Simulation summary

Crystal; Symmetry; Theory; Result
In3AlN3Sb; P3m1; PBEsol; density of states within about 0.2 eV of the Fermi level 0.237 states/eV per atom
Fe3Co4; I4/mmm; PBEsol; calculated band gap 0.0 eV